Calculated properties

Ba2AlNbO6 (Fm-3m), temperature: 600, bands: hse06, carriers: electrons, doping: 21
functional: strained cells' stresses (r2SCAN)
longitudinal modulus CL as entered in AMSET: 315 GPa

orthorhombic Bi2Se3 (Pnma), temperature: 300, bands: hse06, carriers: electrons, doping: 19
functional: strained cells' stresses (r2SCAN+D4)
longitudinal modulus CL as entered in AMSET: 44 GPa

CuBr-IV, temperature: 300, bands: hse06, carriers: holes, doping: 19
functional: strained cells' stresses (r2SCAN+rVV10)
longitudinal modulus CL as entered in AMSET: 39 GPa

Pb2TeI2 (R-3m), temperature: 300, bands: hse06, carriers: holes, doping: 19
functional: strained cells' stresses (r2SCAN+rVV10)
longitudinal modulus CL as entered in AMSET: 34 GPa

Li6BeO4 (P6_3mc), temperature: 300, bands: hse06, carriers: holes, doping: 19
functional: strained cells' stresses (r2SCAN)
longitudinal modulus CL as entered in AMSET: 185 GPa

NaAlS2 (R-3m), temperature: 300, bands: hse06, carriers: holes, doping: 19
functional: strained cells' stresses (r2SCAN)
longitudinal modulus CL as entered in AMSET: 125 GPa

GeAs2-type SiP2, temperature: 300, bands: hse06, carriers: holes, doping: 19
functional: strained cells' stresses (r2SCAN)
longitudinal modulus CL as entered in AMSET: 38 GPa

pyrite-type MgSe2 (Pa-3), temperature: 300, carriers: holes, doping: 19
functional: strained cells' stresses (r2SCAN+rVV10)
longitudinal modulus CL as entered in AMSET: 104 GPa

LaCuOS (P4/nmm), temperature: 300, bands: hse06, carriers: holes, doping: 19
functional: strained cells' stresses (r2SCAN)
longitudinal modulus CL as entered in AMSET: 148 GPa

antiperovskite Sr3SbN (Pm-3m), temperature: 300, bands: hse06, carriers: holes, doping: 19
functional: strained cells' stresses (r2SCAN+rVV10)
longitudinal modulus CL as entered in AMSET: 109 GPa

Mg2GeO4 (Fd-3m), temperature: 300, bands: hse06, carriers: electrons, doping: 19
functional: strained cells' stresses (r2SCAN)
longitudinal modulus CL as entered in AMSET: 323 GPa

Pb2ScSbO6 (R3), temperature: 300, carriers: holes, doping: 19
functional: DFT-r2SCAN
longitudinal modulus CL as entered in AMSET: 207 GPa

SnS2 (Pc), temperature: 300, carriers: holes, doping: 19
functional: strained cells' stresses (r2SCAN+rVV10)
longitudinal modulus CL as entered in AMSET: 53 GPa

BaAl2Te4 (I422), temperature: 300, carriers: electrons, doping: 19
functional: strained cells' stresses (r2SCAN+rVV10)
longitudinal modulus CL as entered in AMSET: 50 GPa

SnSe2 (Pmc2_1), temperature: 300, bands: hse06, carriers: electrons, doping: 19
functional: strained cells' stresses (r2SCAN+rVV10)
longitudinal modulus CL as entered in AMSET: 32 GPa

GaPN2 (Pc), temperature: 300, bands: hse06, carriers: holes, doping: 19
functional: strained cells' stresses (r2SCAN)
longitudinal modulus CL as entered in AMSET: 253 GPa

AuCl (Cmme), temperature: 300, carriers: holes, doping: 19
functional: strained cells' stresses (r2SCAN+rVV10)
longitudinal modulus CL as entered in AMSET: 29 GPa

sulvanite-type Cu3VTe4, temperature: 300, bands: hse06, carriers: electrons, doping: 19
functional: strained cells' stresses (r2SCAN)
longitudinal modulus CL as entered in AMSET: 61 GPa

spinel Sn3N4 (Fd-3m)
functional: strained cells' stresses (r2SCAN)
longitudinal modulus CL as entered in AMSET: 331 GPa

half-Heusler ScAuSn (F-43m), temperature: 300, carriers: electrons, doping: 19
functional: DFT-r2SCAN
longitudinal modulus CL as entered in AMSET: 169 GPa

Na2ZnS2 (Ibam), temperature: 300, bands: hse06, carriers: holes, doping: 19
functional: strained cells' stresses (r2SCAN)
longitudinal modulus CL as entered in AMSET: 57 GPa

BaAlSiH (P3m1)
functional: strained cells' stresses (r2SCAN)
longitudinal modulus CL as entered in AMSET: 109 GPa

KY2CuS4 (Cmcm), temperature: 300, bands: hse06, carriers: holes, doping: 19
functional: strained cells' stresses (r2SCAN)
longitudinal modulus CL as entered in AMSET: 104 GPa

Li4ZnN2 (R-3m)
functional: strained cells' stresses (r2SCAN)
longitudinal modulus CL as entered in AMSET: 134 GPa